Simulation summary

reaction Pt(CH3)3(Cp)* + O* → Pt(CH2)(CH3)2(Cp)* + OH* on Pt(111) | harmonic transition-state theory on rev-vdW-DF2 (remark: this method missed its lab check on barriers) | log₁₀(k1/s⁻¹), forward step, per site with θ = 1 for each adsorbed reactant, T = 200 °C: -0.5 | log₁₀(k1/s⁻¹), forward step, per site with θ = 1 for each adsorbed reactant, T = 300 °C: 1.7 | log₁₀(k1/s⁻¹), forward step, per site with θ = 1 for each adsorbed reactant, T = 400 °C: 3.4
reaction MoCp(CO)2(NO)* + O* → Mo(cyclo[CCHCHCHCH])(CO)2(NO)* + OH* on Mo(110) precovered with 11.4 O per nm², simulation cell of 1.75 nm² in the surface plane | harmonic transition-state theory on optB88-vdW//rev-vdW-DF2 (remark: the same calculation in rev-vdW-DF2 missed its lab check on clean surfaces' barriers; the layer rearranges into a higher form than its reference, and a lower one may exist; the layer rearranges into a lower form than its reference; the layer has a lower arrangement that the search missed; may be too fast, as any rise to the separated fragments isn't counted) | log₁₀(k1/s⁻¹), forward step, per site with θ = 1 for each adsorbed reactant, T = 200 °C: -9.1 | log₁₀(k1/s⁻¹), forward step, per site with θ = 1 for each adsorbed reactant, T = 300 °C: -5.2 | log₁₀(k1/s⁻¹), forward step, per site with θ = 1 for each adsorbed reactant, T = 400 °C: -2.5
the reaction N2H4* → 2 NH2* on Rh(211) precovered with 2.8 CH2CHCH2 per nm², 1.07 nm² cell | harmonic transition-state theory on r2SCAN+rVV10//rev-vdW-DF2 (remark: the same calculation in rev-vdW-DF2 missed its lab check on clean surfaces' barriers; the slab's lower magnetic state isn't used) | log10 k_fwd (s⁻¹) at 200 °C: 7.8 | log10 k_fwd (s⁻¹) at 300 °C: 8.7 | log10 k_fwd (s⁻¹) at 400 °C: 9.4 | log10 of the reverse reaction rate per site in s⁻¹ at unit coverages and 300 °C: -7.5
reaction RuCl4* → RuCl3* + Cl* on Al-terminated RuAl(100) precovered with 5.6 Cl per nm², simulation cell of 1.07 nm² in the surface plane | harmonic transition-state theory on optB88-vdW//rev-vdW-DF2 (remark: the same calculation in rev-vdW-DF2 missed its lab check on clean surfaces' barriers; the barrier may be too high, as the path starts above the reactants' lowest state; the layer rearranges into a higher form than its reference, and a lower one may exist; the search may have missed a lower arrangement of the layer; may be too fast, as any rise to the separated fragments isn't counted) | log10 k_fwd (s⁻¹) at 200 °C: 4.6 | log10 k_fwd (s⁻¹) at 300 °C: 6.2 | log10 k_fwd (s⁻¹) at 400 °C: 7.3 | log10 of the reactive sticking coefficient at 300 °C, neglecting site blocking by the layer: 0.0
dissociation of SiHF* into SiH* and F* on the Si-terminated HfSi(210) surface (lattice parameters b < c < a) | harmonic transition-state theory on RPBE//rev-vdW-DF2 | log10 k_fwd (s⁻¹) at 200 °C: 11.8 | log10 k_fwd (s⁻¹) at 300 °C: 12.0 | log10 k_fwd (s⁻¹) at 400 °C: 12.1 | log10 of the reverse reaction rate per site in s⁻¹ at unit coverages and 300 °C: 9.1
the reaction hfac* → CF3C(O)CC(CF3)O* + H* on Ir(100), hfac: hexafluoroacetylacetonate | harmonic transition-state theory on optB88-vdW//rev-vdW-DF2 (remark: the same calculation in rev-vdW-DF2 missed its lab check on barriers) | log10 k_fwd (s⁻¹) at 200 °C: 4.9 | log10 k_fwd (s⁻¹) at 300 °C: 6.4 | log10 k_fwd (s⁻¹) at 400 °C: 7.4 | log10 of the reverse reaction rate per site in s⁻¹ at unit coverages and 300 °C: 4.1
the reaction TiI4* + Si* → TiI3* + SiI* on Si/Ti-terminated C54-TiSi2(131) (axes a < b < c) | harmonic transition-state theory on RPBE//rev-vdW-DF2 (remark: a lower path, on which other bonds change too, may exist) | log₁₀(k1/s⁻¹), forward step, per site with θ = 1 for each adsorbed reactant, T = 200 °C: -1.9 | log₁₀(k1/s⁻¹), forward step, per site with θ = 1 for each adsorbed reactant, T = 300 °C: 0.6 | log₁₀(k1/s⁻¹), forward step, per site with θ = 1 for each adsorbed reactant, T = 400 °C: 2.4 | log10 of the reverse reaction rate per site in s⁻¹ at unit coverages and 300 °C: -2.5
reaction HfCp(NH)Cl* → HfCpNCl* + H* on Hf/N-terminated HfN(100) | harmonic transition-state theory on optB88-vdW//rev-vdW-DF2 (remark: the same calculation in rev-vdW-DF2 missed its lab check on barriers; the barrier may be too low, as DFT didn't follow the whole path) | log10 k_fwd (s⁻¹) at 200 °C: -2.1 | log10 k_fwd (s⁻¹) at 300 °C: 0.5 | log10 k_fwd (s⁻¹) at 400 °C: 2.4 | log10 of the reverse reaction rate per site in s⁻¹ at unit coverages and 300 °C: 2.3